DFT results

Formula, Case, Functional, Remark, Result
"InGaZnO4 (amorphous, low density, 5.53 g/cm³)", "Zn atom (bonded to 4 O and 1 H; to 4 O without the defect; 1.79 Å from the defect) at an O vacancy holding one H (charge +1; as H on metal; the missing O was bonded to 1 Ga and 2 Zn; nearest metals Ga at 1.7 Å, Zn at 1.8 Å, Zn at 2.4 Å, Zn at 3.3 Å and Zn at 3.4 Å)", HSE06 on r2SCAN geometries, such values missed their lab check; a learned potential made the glass, ⁶⁷Zn NQCC (C_Q) -11.2 MHz
amorphous 1:3:6 indium-gallium-zinc oxide, "Zn atom (bonded to 4 O; 3.15 Å from the defect) at interstitial H (charge +1; as a hydroxyl; nearest metals Zn at 2.5 Å, Zn at 2.5 Å, Zn at 2.5 Å, In at 2.6 Å and Zn at 3.1 Å)", HSE06 on r2SCAN geometries, such values missed their lab check; a learned potential made the glass, ⁶⁷Zn NQCC (C_Q) -17.4 MHz
amorphous oxide of In and Zn in the atomic ratio 1:5, "Zn atom (bonded to 4 O; 3.06 Å from the defect) at an O vacancy holding two H (charge +2; as one H on metal and a hydroxyl; the missing O was bonded to 1 In and 3 Zn; nearest metals Zn at 1.9 Å, Zn at 2.2 Å, In at 2.3 Å, Zn at 2.8 Å and Zn at 3.1 Å)", DFT-r2SCAN, such values missed their lab check; a learned potential made the glass, ⁶⁷Zn NQCC (C_Q) 18.7 MHz; electric-field-gradient (EFG) asymmetry η 0.30
amorphous 5:1:3 indium-gallium-zinc oxide, "Zn atom (bonded to 4 O at 1.89 to 2.00 Å), undefected host, quenched structure no. 1", HSE06 on r2SCAN geometries, such values missed their lab check; a learned potential made the glass, ⁶⁷Zn NQCC (C_Q) 21.6 MHz
amorphous In-Ga-Zn oxide (In:Ga:Zn = 1:1:4), "Zn atom (bonded to 4 O; 2.64 Å from the defect) at an O vacancy holding two H (charge +2; as one H on metal and a hydroxyl; the missing O was bonded to 4 Zn; nearest metals Zn at 2.0 Å, Zn at 2.3 Å, Zn at 2.3 Å, Zn at 2.3 Å and Zn at 3.5 Å)", LAK on r2SCAN geometries, such values missed their lab check; a learned potential made the glass, ⁶⁷Zn NQCC (C_Q) 25.3 MHz
amorphous oxide of In and Zn in the atomic ratio 1:3, "Zn atom (bonded to 4 O; 3.57 Å from the defect) at interstitial H (charge -1; as H on metal; nearest metals Zn at 1.7 Å, Zn at 1.7 Å, Zn at 2.6 Å, In at 3.0 Å and Zn at 3.1 Å)", DFT-r2SCAN, "such values missed their lab check; a learned potential made the glass; usually not the lowest form at this charge; includes a lasting rearrangement of the glass; the sign means little, as η is near 1", ⁶⁷Zn NQCC (C_Q) 13.4 MHz; electric-field-gradient (EFG) asymmetry η 0.96
amorphous oxide of In and Zn in the atomic ratio 1:2, "Zn atom (bonded to 4 O; 3.85 Å from the defect) at an O vacancy (charge 0; the missing O was bonded to 1 In and 3 Zn; nearest metals In at 1.3 Å, Zn at 1.7 Å, Zn at 2.4 Å, Zn at 2.6 Å and Zn at 3.5 Å)", LAK on r2SCAN geometries, such values missed their lab check; a learned potential made the glass, ⁶⁷Zn NQCC (C_Q) -21.3 MHz
amorphous oxide of In and Zn in the atomic ratio 5:1, "Zn atom (bonded to 4 O; 2.50 Å from the defect) at interstitial H (charge +1; as a hydroxyl; nearest metals In at 2.4 Å, Zn at 2.5 Å, In at 2.6 Å, Zn at 2.9 Å and In at 3.2 Å)", LAK on r2SCAN geometries, "such values missed their lab check; a learned potential made the glass; the sign means little, as η is near 1", ⁶⁷Zn NQCC (C_Q) 17.7 MHz
amorphous In-Ga-Zn oxide (In:Ga:Zn = 1:2:1), "Zn atom (bonded to 4 O; 3.18 Å from the defect) at an O vacancy (charge +2; the missing O was bonded to 1 In and 2 Ga; nearest metals In at 1.8 Å, Ga at 2.1 Å, Ga at 2.9 Å, Zn at 3.2 Å and Ga at 3.3 Å)", DFT-r2SCAN, such values missed their lab check; a learned potential made the glass, ⁶⁷Zn NQCC (C_Q) -15.4 MHz; electric-field-gradient (EFG) asymmetry η 0.69
amorphous 3:1:2 indium-gallium-zinc oxide, "Zn atom (bonded to 4 O; 3.44 Å from the defect) at interstitial H (charge +1; as a hydroxyl; nearest metals In at 2.6 Å, In at 2.6 Å, In at 2.7 Å, In at 3.1 Å and In at 3.3 Å)", LAK on r2SCAN geometries, such values missed their lab check; a learned potential made the glass, ⁶⁷Zn NQCC (C_Q) 18.5 MHz
amorphous 1:1:2 indium-gallium-zinc oxide, "Zn atom (bonded to 4 O; 3.52 Å from the defect) at an O vacancy holding one H (charge +1; as H on metal; the missing O was bonded to 2 Ga and 1 Zn; nearest metals Ga at 1.8 Å, Ga at 2.1 Å, Ga at 3.2 Å, Zn at 3.4 Å and Zn at 3.4 Å)", DFT-r2SCAN, such values missed their lab check; a learned potential made the glass; includes a lasting rearrangement of the glass, ⁶⁷Zn NQCC (C_Q) -18.2 MHz; electric-field-gradient (EFG) asymmetry η 0.04
amorphous In-Ga-Zn oxide (In:Ga:Zn = 3:1:1), "Zn atom (neighbours O at 1.94, 2.00 and 2.00 Å; H at 1.93 Å; nearest metal In at 3.09 Å; 1.93 Å from the defect) at an O vacancy holding one H (charge +1; as H on metal; the missing O was bonded to 2 In and 2 Zn; nearest metals Zn at 2.0 Å, In at 2.1 Å, In at 2.4 Å, Zn at 2.6 Å and Zn at 3.1 Å)", HSE06 on r2SCAN geometries, such values missed their lab check; a learned potential made the glass, ⁶⁷Zn NQCC (C_Q) 31.7 MHz; electric-field-gradient (EFG) asymmetry η 0.84
amorphous 4:2:3 indium-gallium-zinc oxide, "Zn atom (bonded to 4 O; 3.06 Å from the defect) at an O vacancy (charge +2; the missing O was bonded to 3 In; nearest metals In at 2.3 Å, In at 2.4 Å, In at 2.7 Å, Ga at 3.0 Å and Zn at 3.1 Å)", HSE06 on r2SCAN geometries, such values missed their lab check; a learned potential made the glass; includes a lasting rearrangement of the glass, ⁶⁷Zn NQCC (C_Q) 23.6 MHz